Simulation summary

W(110) (clean surface), tetrakis(ethylmethylamido)hafnium adsorbed on a full inhibitor layer of 3-hexyne (bound by hexyne → C6H9* + ½ H2; 3.4 per nm²), less one molecule per cell,, surface cell area 1.48 nm², p = 10 Pa | transition-state theory on r²SCAN+rVV10 (remark: not checked against measurements; with estimated vibrations) | log10 of the equilibrium fractional coverage by the intact molecule, ignoring reactions (250 °C) -7.8
amorphous Si$_{3}$N$_{4}$ film surface with NH$_{2}$ and NH site densities of 4.3 and 4.3 nm⁻², respectively, WCl5 adsorbed on a full inhibitor layer of acetylacetone (enol) (bound by Hacac + NH2* → C5H7O2* + NH3; 3.4 per nm²), surface cell area 1.16 nm², p = 10 Pa | transition-state theory on optB88-vdW//r²SCAN+rVV10 (remark: not checked against measurements; one patch of a glass that a learned potential made; the slab has a lower form; with estimated vibrations) | log10 of the equilibrium fractional coverage by the intact molecule, ignoring reactions (400 °C) -1.8
OH-terminated amorphous Al$_{2}$O$_{3}$ (7.2 OH nm⁻²), MoO2Cl2 adsorbed on a full inhibitor layer of 1-octanethiol (bound by OctSH + OH* → C8H17S* + H2O; 4.5 per nm²), less one molecule per cell,, surface cell area 1.11 nm², p = 10 Pa | transition-state theory on rev-vdW-DF2//r²SCAN+rVV10 (remark: not checked against measurements; one patch of a glass that a learned potential made; the slab has a lower form; with estimated vibrations) | log10 of the equilibrium fractional coverage by the intact molecule, ignoring reactions (400 °C) -8.9
OH-terminated amorphous HfO$_{2}$ (6.7 OH nm⁻²), H2 adsorbed on a full inhibitor layer of butylphosphonic acid (bound by BuPO3H2 + OH* → PC4H10O3* + H2O; 3.3 per nm²), surface cell area 1.19 nm², p = 10 Pa | transition-state theory on HSE06-D3(BJ)//r²SCAN+rVV10 (remark: r2SCAN+rVV10 missed its lab check on layers' densities and losses; one patch of a glass that a learned potential made) | log10 of the equilibrium fractional coverage by the intact molecule, ignoring reactions (250 °C) -6.5
methylated amorphous SiO2 (a model of SiOCH), with 2.8 Si-CH3 and 1.4 OH per nm², (1-ethyl-1,4-cyclohexadiene)(ethylbenzene)ruthenium adsorbed on a full inhibitor layer of butylphosphonic acid (bound by BuPO3H2 + OH* → PC4H10O3* + H2O; 0.7 per nm²), 1.45 nm² cell, gas at 10 Pa | transition-state theory on r²SCAN+rVV10 (remark: not checked against measurements; one patch of a glass that a learned potential made; the slab may have a lower form; with estimated vibrations) | log10 of the equilibrium fractional coverage by the intact molecule, ignoring reactions (250 °C) -7.6
Cu2O(100) with 5.6 bridging OH per nm² (a model of copper's native oxide), MoCl5 adsorbed on a full inhibitor layer of aniline (bound by aniline + OH* → C6H6N* + H2O; 4.2 per nm²), less one molecule per cell,, 1.43 nm² cell, gas at 10 Pa | transition-state theory on optB88-vdW//r²SCAN+rVV10 (remark: not checked against measurements; the adsorbed precursor is ionized, so this holds only at about one per cell; with estimated vibrations) | log10 of the equilibrium fractional coverage by the intact molecule, ignoring reactions (400 °C) -0.3
Si(100)-(2×1), with one H on each dimer atom, tricarbonyl(trimethylenemethane)ruthenium adsorbed, 1.18 nm² cell, gas at 10 Pa | transition-state theory on optB88-vdW//r²SCAN+rVV10 (remark: not checked against measurements) | log10 of the equilibrium fractional coverage by the intact molecule, ignoring reactions (250 °C) -8.8
Ru(0001) (clean surface), WF6 adsorbed, surface cell area 1.01 nm², p = 10 Pa | transition-state theory on r²SCAN+rVV10 | log10 of the equilibrium fractional coverage by the intact molecule, ignoring reactions (250 °C) -1.3
bare TiN(100), dicarbonyl(methylcyclopentadienyl)(nitrosyl)molybdenum adsorbed on a full inhibitor layer of acetic acid (bound by AcOH → C2H3O2* + ½ H2; 5.6 per nm²), less one molecule per cell,, 1.78 nm² cell, gas at 10 Pa | transition-state theory on optB88-vdW//r²SCAN+rVV10 (remark: not checked against measurements; its electronic state is in doubt; with estimated vibrations) | log10 of the equilibrium fractional coverage by the intact molecule, ignoring reactions (250 °C) -3.0
bare C54-phase TiSi$_{2}$(001), HfCl4 adsorbed on a full inhibitor layer of butanethiol (bound by BuSH → C4H9S* + H*; 5.1 per nm²), less one molecule per cell,, surface cell area 1.57 nm², p = 10 Pa | transition-state theory on optB88-vdW//r²SCAN+rVV10 (remark: not checked against measurements; it binds more strongly between the inhibitors; rates may be too high at low temperature; the slab has a lower form; with estimated vibrations) | log10 of the equilibrium fractional coverage by the intact molecule, ignoring reactions (250 °C) -7.6
OH-terminated amorphous TiO$_{2}$ (4.1 OH nm⁻²), H2 adsorbed on a full inhibitor layer of bis(dimethylamino)dimethylsilane (bound by SiMe2(NMe2)2 + H* → SiC4H12N* + C2H7N; 2.0 per nm²), surface cell area 1.46 nm², p = 10 Pa | transition-state theory on r²SCAN+rVV10 (remark: this method missed its lab check on layers' densities and losses; one patch of a glass that a learned potential made) | log10 of the equilibrium fractional coverage by the intact molecule, ignoring reactions (250 °C) -8.6
ZnO(0001) (wurtzite, hydroxylated, bridging OH 5.6/nm²), RuO4 adsorbed, surface cell area 1.08 nm², p = 10 Pa | transition-state theory on optB88-vdW//r²SCAN+rVV10 (remark: not checked against measurements; includes a rearrangement of the surface; the polar slab has an unscreened field) | log10 of the equilibrium fractional coverage by the intact molecule, ignoring reactions (250 °C) -3.8
amorphous WO3 with 4.1 OH per nm² (a model of tungsten's native oxide), MoO2Cl2 adsorbed on a full inhibitor layer of bis(dimethylamino)dimethylsilane (bound by SiMe2(NMe2)2 + 2 H* → SiC4H13N* + C2H7N; 2.0 per nm²), less one molecule per cell,, 1.46 nm² cell, gas at 10 Pa | transition-state theory on rev-vdW-DF2//r²SCAN+rVV10 (remark: not checked against measurements; one patch of a glass that a learned potential made; with estimated vibrations) | log10 of the equilibrium fractional coverage by the intact molecule, ignoring reactions (400 °C) -5.5
bare Mo(110), bis(ethylbenzene)molybdenum adsorbed on a full inhibitor layer of 3-hexyne (bound by hexyne → C6H9* + ½ H2; 3.3 per nm²), 1.54 nm² cell, gas at 10 Pa | transition-state theory on r²SCAN+rVV10 (remark: not checked against measurements; a structure isn't fully relaxed; with estimated vibrations) | log10 of the equilibrium fractional coverage by the intact molecule, ignoring reactions (250 °C) -7.3